First-principles data

Q: What does rev-vdW-DF2 give for PF3 on Si-terminated MnP-type RhSi(011) (cell axes b < a < c) pre-covered with 12.6 Si/nm² (simulation cell of 1.58 nm² in the surface plane) (remark: the search may have missed a lower arrangement of the layer)?
A: The shortest P-Si distance (adsorbate P, surface Si) is 2.57 Å and the longest F-P bond length in the adsorbate is 1.61 Å.